With DFT-PBEsol, we obtain for cubic ordered Fe$_2$Al$_{0.5}$Ga$_{0.5}$O$_4$ in F$\bar{4}$3m a heat of formation of -1.6 eV per atom.
With DFT-PBEsol, we obtain for monoclinic Ga$_7$P$_4$As$_3$ in Cm a heat of formation of -0.4 eV per atom.
Calculations on murdochite-type Ni$_6$MnO$_8$ with DFT (LDA) (remark: not the ground state; doubtful: it includes the strain energy of another functional's geometry) yield a heat of formation of -0.9 eV per atom.
With revTPSS, we obtain for rhombohedral TaNbCN in R3m (remark: doubtful: it includes the strain energy of another functional's geometry) a heat of formation of -0.9 eV per atom.
With DFT (LDA), we obtain for monoclinic TiSi$_3$O$_8$ in C2/m (remark: doubtful: it includes the strain energy of another functional's geometry) a heat of formation of -3.2 eV per atom.
Calculations on trigonal HfNbN$_2$ in P3m1 with DFT-PBE (remark: doubtful: it includes the strain energy of another functional's geometry) yield a heat of formation of -1.0 eV per atom.
With WC, we obtain for tetragonal Fe$_6$CoNi$_5$ in P4/mmm (remark: doubtful: it includes the strain energy of another functional's geometry) a heat of formation of 0.0 eV per atom.
Calculations on W3NbGeSi7 in Cm with DFT (r2SCAN) yield a heat of formation of -0.3 eV per atom.
With DFT-PBE, we obtain for tetragonal Ga$_3$N$_2$Bi in I$\bar{4}$m2 a heat of formation of -0.1 eV per atom.
Calculations on tetragonal Rb$_3$SbSe$_4$ in I$\bar{4}$2m with DFT-PBE yield a heat of formation of -0.8 eV per atom.
Calculations on monoclinic ordered ZnS$_{0.25}$Se$_{0.5}$Te$_{0.25}$ in Pm with DFT-PBE yield a heat of formation of -0.6 eV per atom.
With LAK, we obtain for monoclinic TaVO$_5$ in C2/m (remark: doubtful: it includes the strain energy of another functional's geometry) a heat of formation of -2.8 eV per atom.
Calculations on Cu6SnMoS8 in Pm with PET-MAD-S 1.6 (machine-learned potential) yield a heat of formation of -0.5 eV per atom.
Calculations on tetragonal Pb$_3$Sn$_2$Se$_2$Te$_3$ in I4mm with DFT-PBEsol (remark: doubtful: it includes the strain energy of another functional's geometry) yield a heat of formation of -0.4 eV per atom.
Calculations on monoclinic Zn$_2$SbAsO$_7$ in C2/m with revPBE (remark: doubtful: it includes the strain energy of another functional's geometry) yield a heat of formation of -1.1 eV per atom.
Calculations on HgMnSi in F-43m with SevenNet-l3i5 (machine-learned potential) (remark: not the ground state) yield a heat of formation of 0.4 eV per atom.
With DFT-PBE, we obtain for rhombohedral GaBP$_2$ in R3m a heat of formation of -0.1 eV per atom.
With PBE+D3(BJ), we obtain for Re2Se3Te in P3m1, trigonal a heat of formation of 0.0 eV per atom.
Calculations on tetragonal CuBeP in P4/nmm with DFT-PBE yield a heat of formation of 0.0 eV per atom.
Calculations on cubic ordered Ba$_{0.5}$Ca$_{0.5}$ZrO$_3$ in Fm$\bar{3}$m with DFT (LDA) yield a heat of formation of -3.6 eV per atom.
Calculations on monoclinic Ni$_3$GeSi$_2$ in Pm with SevenNet-0 (machine-learned potential) yield a heat of formation of -0.4 eV per atom.
Calculations on AlGa3P4 in Cm with r²SCAN+D3(BJ) (remark: doubtful: it includes the strain energy of another functional's geometry) yield a heat of formation of -0.6 eV per atom.
Calculations on trigonal W$_3$VS$_5$Se$_3$ in P3m1 with DFT (r2SCAN) (remark: doubtful: it includes the strain energy of another functional's geometry) yield a heat of formation of -0.8 eV per atom.
With PET-OMAD-S+D3(BJ) (machine-learned potential), we obtain for orthorhombic ordered HgS$_{0.2}$Se$_{0.4}$Te$_{0.4}$ in Imm2 a heat of formation of -0.1 eV per atom.
With SCAN, we obtain for orthorhombic Zr$_2$CN in Fmmm (remark: doubtful: it includes the strain energy of another functional's geometry) a heat of formation of -1.6 eV per atom.
Calculations on tetragonal LaInPb in I4$_1$md with revPBE yield a heat of formation of -0.3 eV per atom.
With DFT (r2SCAN), we obtain for alpha-quartz GeO2 in P3121 (remark: doubtful: it includes the strain energy of another functional's geometry) a heat of formation of -1.7 eV per atom. Measurements on GeO2 (P3121) find a formation enthalpy of -132.6 kcal/mol (hexagonal).
With DFT (r2SCAN), we obtain for monoclinic SiWO$_5$ in Pm (remark: doubtful: it includes the strain energy of another functional's geometry) a heat of formation of -2.3 eV per atom.
Calculations on La2Li3Ag in R-3m with DFT-PBEsol yield a heat of formation of 0.0 eV per atom.
Calculations on trigonal CoCuSnBi in P3m1 with DFT-PBE yield a heat of formation of 0.1 eV per atom.
With DFT (r2SCAN), we obtain for Ge2Sc2Te5 in P-3m1 (remark: doubtful: it includes the strain energy of another functional's geometry) a heat of formation of -0.8 eV per atom.
Calculations on AuGaNBr in R3m with DFT (r2SCAN) yield a heat of formation of 0.1 eV per atom.